Calculations on gaseous TaCl2(OEt) (name: dichloro(ethoxo)tantalum) with binary-encounter-Bethe (BEB) theory on Hartree-Fock orbitals with an ωB97M-V threshold (remark: not checked against measurements; Hartree-Fock's electronic state may differ from DFT's; spin-contaminated) yield an electron collisional ionisation rate coefficient in a Maxwellian plasma with kT_e = 2 eV of 1e-15 m³/s, an electron collisional ionisation rate coefficient in a Maxwellian plasma with kT_e = 3 eV of 5.4e-15 m³/s, an electron collisional ionisation rate coefficient in a Maxwellian plasma with kT_e = 5 eV of 2.7e-14 m³/s and an electron collisional ionisation rate coefficient in a Maxwellian plasma with kT_e = 10 eV of 1.3e-13 m³/s. With binary-encounter-Bethe (BEB) theory on Hartree-Fock orbitals with an ωB97M-V threshold, we obtain for gaseous MoF2(OH) (name: difluoro(hydroxo)molybdenum) (remark: not checked against measurements; Hartree-Fock's electronic state may differ from DFT's) an electron collisional ionisation rate coefficient in a Maxwellian plasma with kT_e = 2 eV of 1e-16 m³/s, an electron collisional ionisation rate coefficient in a Maxwellian plasma with kT_e = 3 eV of 8.6e-16 m³/s, an electron collisional ionisation rate coefficient in a Maxwellian plasma with kT_e = 5 eV of 6.4e-15 m³/s and an electron collisional ionisation rate coefficient in a Maxwellian plasma with kT_e = 10 eV of 3.9e-14 m³/s. Calculations on gaseous ReOCl3 (name: trichlorooxorhenium) with binary-encounter-Bethe (BEB) theory on Hartree-Fock orbitals with an ωB97M-V threshold (remark: not checked against measurements; Hartree-Fock's electronic state may differ from DFT's) yield an electron collisional ionisation rate coefficient in a Maxwellian plasma with kT_e = 2 eV of 2.4e-16 m³/s, an electron collisional ionisation rate coefficient in a Maxwellian plasma with kT_e = 3 eV of 2.1e-15 m³/s, an electron collisional ionisation rate coefficient in a Maxwellian plasma with kT_e = 5 eV of 1.5e-14 m³/s and an electron collisional ionisation rate coefficient in a Maxwellian plasma with kT_e = 10 eV of 8.7e-14 m³/s. Calculations on gaseous FeI (name: iron monoiodide) with binary-encounter-Bethe (BEB) theory on Hartree-Fock orbitals with an ωB97M-V threshold (remark: not checked against measurements; Hartree-Fock's electronic state may differ from DFT's; a ground state's spin is unsure) yield an electron collisional ionisation rate coefficient in a Maxwellian plasma with kT_e = 2 eV of 9.2e-16 m³/s, an electron collisional ionisation rate coefficient in a Maxwellian plasma with kT_e = 3 eV of 5.3e-15 m³/s, an electron collisional ionisation rate coefficient in a Maxwellian plasma with kT_e = 5 eV of 2.5e-14 m³/s and an electron collisional ionisation rate coefficient in a Maxwellian plasma with kT_e = 10 eV of 9.5e-14 m³/s. Calculations on gaseous Rh(O)H2 (name: dihydridooxorhodium) with binary-encounter-Bethe (BEB) theory on Hartree-Fock orbitals with an ωB97M-V threshold (remark: not checked against measurements; Hartree-Fock's electronic state may differ from DFT's) yield an electron collisional ionisation rate coefficient in a Maxwellian plasma with kT_e = 2 eV of 1.2e-16 m³/s, an electron collisional ionisation rate coefficient in a Maxwellian plasma with kT_e = 3 eV of 1.1e-15 m³/s, an electron collisional ionisation rate coefficient in a Maxwellian plasma with kT_e = 5 eV of 7.9e-15 m³/s and an electron collisional ionisation rate coefficient in a Maxwellian plasma with kT_e = 10 eV of 4.4e-14 m³/s. With binary-encounter-Bethe (BEB) theory on Hartree-Fock orbitals with an ωB97M-V threshold, we obtain for gaseous Ga(NH2)3 (name: triamidogallium) (remark: not checked against measurements) an electron collisional ionisation rate coefficient in a Maxwellian plasma with kT_e = 2 eV of 3e-16 m³/s, an electron collisional ionisation rate coefficient in a Maxwellian plasma with kT_e = 3 eV of 2.2e-15 m³/s, an electron collisional ionisation rate coefficient in a Maxwellian plasma with kT_e = 5 eV of 1.4e-14 m³/s and an electron collisional ionisation rate coefficient in a Maxwellian plasma with kT_e = 10 eV of 7e-14 m³/s. Calculations on gaseous RhMe(CO)3 (name: tricarbonyl(methyl)rhodium) with binary-encounter-Bethe (BEB) theory on Hartree-Fock orbitals with an ωB97M-V threshold (remark: not checked against measurements; Hartree-Fock's electronic state may differ from DFT's) yield an electron collisional ionisation rate coefficient in a Maxwellian plasma with kT_e = 2 eV of 4.3e-16 m³/s, an electron collisional ionisation rate coefficient in a Maxwellian plasma with kT_e = 3 eV of 3e-15 m³/s, an electron collisional ionisation rate coefficient in a Maxwellian plasma with kT_e = 5 eV of 1.8e-14 m³/s and an electron collisional ionisation rate coefficient in a Maxwellian plasma with kT_e = 10 eV of 9.7e-14 m³/s. With binary-encounter-Bethe (BEB) theory on Hartree-Fock orbitals with an ωB97M-V threshold, we obtain for gaseous Ru(CO)(PMe3) (name: carbonyl(trimethylphosphine)ruthenium) (remark: not checked against measurements; Hartree-Fock's electronic state may differ from DFT's; a ground state's spin is unsure) an electron collisional ionisation rate coefficient in a Maxwellian plasma with kT_e = 2 eV of 2.1e-15 m³/s, an electron collisional ionisation rate coefficient in a Maxwellian plasma with kT_e = 3 eV of 9.9e-15 m³/s, an electron collisional ionisation rate coefficient in a Maxwellian plasma with kT_e = 5 eV of 4.3e-14 m³/s and an electron collisional ionisation rate coefficient in a Maxwellian plasma with kT_e = 10 eV of 1.8e-13 m³/s. With binary-encounter-Bethe (BEB) theory on Hartree-Fock orbitals with an ωB97M-V threshold, we obtain for gaseous nOctSH (name: 1-octanethiol) (remark: not checked against measurements) an electron collisional ionisation rate coefficient in a Maxwellian plasma with kT_e = 2 eV of 4.9e-16 m³/s, an electron collisional ionisation rate coefficient in a Maxwellian plasma with kT_e = 3 eV of 4.2e-15 m³/s, an electron collisional ionisation rate coefficient in a Maxwellian plasma with kT_e = 5 eV of 2.9e-14 m³/s and an electron collisional ionisation rate coefficient in a Maxwellian plasma with kT_e = 10 eV of 1.6e-13 m³/s. Calculations on gaseous Rh(C2H4)(CO) (name: carbonyl(ethylene)rhodium) with binary-encounter-Bethe (BEB) theory on Hartree-Fock orbitals with an ωB97M-V threshold (remark: not checked against measurements; Hartree-Fock's electronic state may differ from DFT's) yield an electron collisional ionisation rate coefficient in a Maxwellian plasma with kT_e = 2 eV of 5e-16 m³/s, an electron collisional ionisation rate coefficient in a Maxwellian plasma with kT_e = 3 eV of 3.4e-15 m³/s, an electron collisional ionisation rate coefficient in a Maxwellian plasma with kT_e = 5 eV of 1.9e-14 m³/s and an electron collisional ionisation rate coefficient in a Maxwellian plasma with kT_e = 10 eV of 9.4e-14 m³/s. With binary-encounter-Bethe (BEB) theory on Hartree-Fock orbitals with an ωB97M-V threshold, we obtain for gaseous ZnCl(OSiH3) (name: chloro(siloxo)zinc) (remark: not checked against measurements) an electron collisional ionisation rate coefficient in a Maxwellian plasma with kT_e = 2 eV of 2e-16 m³/s, an electron collisional ionisation rate coefficient in a Maxwellian plasma with kT_e = 3 eV of 1.9e-15 m³/s, an electron collisional ionisation rate coefficient in a Maxwellian plasma with kT_e = 5 eV of 1.3e-14 m³/s and an electron collisional ionisation rate coefficient in a Maxwellian plasma with kT_e = 10 eV of 7.3e-14 m³/s. With binary-encounter-Bethe (BEB) theory on Hartree-Fock orbitals with an ωB97M-V threshold, we obtain for gaseous HfI2 (name: hafnium diiodide) (remark: not checked against measurements; Hartree-Fock's electronic state may differ from DFT's; spin-contaminated) an electron collisional ionisation rate coefficient in a Maxwellian plasma with kT_e = 2 eV of 1.2e-15 m³/s, an electron collisional ionisation rate coefficient in a Maxwellian plasma with kT_e = 3 eV of 7.4e-15 m³/s, an electron collisional ionisation rate coefficient in a Maxwellian plasma with kT_e = 5 eV of 3.7e-14 m³/s and an electron collisional ionisation rate coefficient in a Maxwellian plasma with kT_e = 10 eV of 1.5e-13 m³/s. Calculations on gaseous phenol with binary-encounter-Bethe (BEB) theory on Hartree-Fock orbitals with an ωB97M-V threshold (remark: not checked against measurements) yield an electron collisional ionisation rate coefficient in a Maxwellian plasma with kT_e = 2 eV of 5.3e-16 m³/s, an electron collisional ionisation rate coefficient in a Maxwellian plasma with kT_e = 3 eV of 3.4e-15 m³/s, an electron collisional ionisation rate coefficient in a Maxwellian plasma with kT_e = 5 eV of 1.9e-14 m³/s and an electron collisional ionisation rate coefficient in a Maxwellian plasma with kT_e = 10 eV of 9.5e-14 m³/s. With binary-encounter-Bethe (BEB) theory on Hartree-Fock orbitals with an ωB97M-V threshold, we obtain for gaseous IrHCl2 (name: dichlorohydridoiridium) (remark: not checked against measurements; Hartree-Fock's electronic state may differ from DFT's) an electron collisional ionisation rate coefficient in a Maxwellian plasma with kT_e = 2 eV of 1.8e-16 m³/s, an electron collisional ionisation rate coefficient in a Maxwellian plasma with kT_e = 3 eV of 1.8e-15 m³/s, an electron collisional ionisation rate coefficient in a Maxwellian plasma with kT_e = 5 eV of 1.3e-14 m³/s and an electron collisional ionisation rate coefficient in a Maxwellian plasma with kT_e = 10 eV of 7.5e-14 m³/s. With binary-encounter-Bethe (BEB) theory on Hartree-Fock orbitals with an ωB97M-V threshold, we obtain for gaseous SiCl(OH) (name: chloro(hydroxo)silicon) (remark: not checked against measurements) an electron collisional ionisation rate coefficient in a Maxwellian plasma with kT_e = 2 eV of 1.9e-16 m³/s, an electron collisional ionisation rate coefficient in a Maxwellian plasma with kT_e = 3 eV of 1.6e-15 m³/s, an electron collisional ionisation rate coefficient in a Maxwellian plasma with kT_e = 5 eV of 1.1e-14 m³/s and an electron collisional ionisation rate coefficient in a Maxwellian plasma with kT_e = 10 eV of 5.5e-14 m³/s. With binary-encounter-Bethe (BEB) theory on Hartree-Fock orbitals with an ωB97M-V threshold, we obtain for gaseous Ge(vinyl)3 (name: trivinylgermanium) (remark: not checked against measurements) an electron collisional ionisation rate coefficient in a Maxwellian plasma with kT_e = 2 eV of 1e-15 m³/s, an electron collisional ionisation rate coefficient in a Maxwellian plasma with kT_e = 3 eV of 5.8e-15 m³/s, an electron collisional ionisation rate coefficient in a Maxwellian plasma with kT_e = 5 eV of 3e-14 m³/s and an electron collisional ionisation rate coefficient in a Maxwellian plasma with kT_e = 10 eV of 1.4e-13 m³/s. Calculations on gaseous GeF(NH2)2 (name: diamidofluorogermanium) with binary-encounter-Bethe (BEB) theory on Hartree-Fock orbitals with an ωB97M-V threshold (remark: not checked against measurements) yield an electron collisional ionisation rate coefficient in a Maxwellian plasma with kT_e = 2 eV of 2.2e-16 m³/s, an electron collisional ionisation rate coefficient in a Maxwellian plasma with kT_e = 3 eV of 1.6e-15 m³/s, an electron collisional ionisation rate coefficient in a Maxwellian plasma with kT_e = 5 eV of 1e-14 m³/s and an electron collisional ionisation rate coefficient in a Maxwellian plasma with kT_e = 10 eV of 5.4e-14 m³/s. Calculations on gaseous LuS (name: lutetium monosulfide) with binary-encounter-Bethe (BEB) theory on Hartree-Fock orbitals with an ωB97M-V threshold (remark: not checked against measurements; Hartree-Fock's electronic state may differ from DFT's) yield an electron collisional ionisation rate coefficient in a Maxwellian plasma with kT_e = 2 eV of 1.6e-15 m³/s, an electron collisional ionisation rate coefficient in a Maxwellian plasma with kT_e = 3 eV of 8e-15 m³/s, an electron collisional ionisation rate coefficient in a Maxwellian plasma with kT_e = 5 eV of 3.3e-14 m³/s and an electron collisional ionisation rate coefficient in a Maxwellian plasma with kT_e = 10 eV of 1.1e-13 m³/s. With binary-encounter-Bethe (BEB) theory on Hartree-Fock orbitals with an ωB97M-V threshold, we obtain for gaseous SiH2(AsH3) (name: (arsine)dihydridosilicon) (remark: not checked against measurements) an electron collisional ionisation rate coefficient in a Maxwellian plasma with kT_e = 2 eV of 8.2e-16 m³/s, an electron collisional ionisation rate coefficient in a Maxwellian plasma with kT_e = 3 eV of 4.7e-15 m³/s, an electron collisional ionisation rate coefficient in a Maxwellian plasma with kT_e = 5 eV of 2.3e-14 m³/s and an electron collisional ionisation rate coefficient in a Maxwellian plasma with kT_e = 10 eV of 9.2e-14 m³/s. With binary-encounter-Bethe (BEB) theory on Hartree-Fock orbitals with an ωB97M-V threshold, we obtain for gaseous Me2S (name: dimethyl sulfide) (remark: not checked against measurements) an electron collisional ionisation rate coefficient in a Maxwellian plasma with kT_e = 2 eV of 4.2e-16 m³/s, an electron collisional ionisation rate coefficient in a Maxwellian plasma with kT_e = 3 eV of 2.7e-15 m³/s, an electron collisional ionisation rate coefficient in a Maxwellian plasma with kT_e = 5 eV of 1.5e-14 m³/s and an electron collisional ionisation rate coefficient in a Maxwellian plasma with kT_e = 10 eV of 7.2e-14 m³/s. Calculations on gaseous ReS3 (name: rhenium trisulfide) with binary-encounter-Bethe (BEB) theory on Hartree-Fock orbitals with an ωB97M-V threshold (remark: not checked against measurements; its ionization threshold is unsure; Hartree-Fock's electronic state may differ from DFT's) yield an electron collisional ionisation rate coefficient in a Maxwellian plasma with kT_e = 2 eV of 4.7e-16 m³/s, an electron collisional ionisation rate coefficient in a Maxwellian plasma with kT_e = 3 eV of 3.7e-15 m³/s, an electron collisional ionisation rate coefficient in a Maxwellian plasma with kT_e = 5 eV of 2.3e-14 m³/s and an electron collisional ionisation rate coefficient in a Maxwellian plasma with kT_e = 10 eV of 1.1e-13 m³/s. Calculations on gaseous SiF2(NCO) (name: difluoro(isocyanato)silicon) with binary-encounter-Bethe (BEB) theory on Hartree-Fock orbitals with an ωB97M-V threshold (remark: not checked against measurements) yield an electron collisional ionisation rate coefficient in a Maxwellian plasma with kT_e = 2 eV of 9.3e-17 m³/s, an electron collisional ionisation rate coefficient in a Maxwellian plasma with kT_e = 3 eV of 7.9e-16 m³/s, an electron collisional ionisation rate coefficient in a Maxwellian plasma with kT_e = 5 eV of 5.9e-15 m³/s and an electron collisional ionisation rate coefficient in a Maxwellian plasma with kT_e = 10 eV of 3.8e-14 m³/s. Calculations on gaseous ZrCl(OMe)3 (name: chlorotrimethoxozirconium) with binary-encounter-Bethe (BEB) theory on Hartree-Fock orbitals with an ωB97M-V threshold (remark: not checked against measurements; Hartree-Fock's electronic state may differ from DFT's) yield an electron collisional ionisation rate coefficient in a Maxwellian plasma with kT_e = 2 eV of 3.4e-16 m³/s, an electron collisional ionisation rate coefficient in a Maxwellian plasma with kT_e = 3 eV of 3.1e-15 m³/s, an electron collisional ionisation rate coefficient in a Maxwellian plasma with kT_e = 5 eV of 2.2e-14 m³/s and an electron collisional ionisation rate coefficient in a Maxwellian plasma with kT_e = 10 eV of 1.2e-13 m³/s. Calculations on gaseous SeOF2 (name: difluorooxoselenium) with binary-encounter-Bethe (BEB) theory on Hartree-Fock orbitals with an ωB97M-V threshold (remark: not checked against measurements) yield an electron collisional ionisation rate coefficient in a Maxwellian plasma with kT_e = 2 eV of 2.8e-17 m³/s, an electron collisional ionisation rate coefficient in a Maxwellian plasma with kT_e = 3 eV of 3.6e-16 m³/s, an electron collisional ionisation rate coefficient in a Maxwellian plasma with kT_e = 5 eV of 3.5e-15 m³/s and an electron collisional ionisation rate coefficient in a Maxwellian plasma with kT_e = 10 eV of 2.6e-14 m³/s.